| formula | case | method | H − H(P63mc, form 1) [meV atom⁻¹] |
|---|---|---|---|
| wurtzite SiC | 12 GPa, wurtzite starting geometry | PBEsol | 3.81 |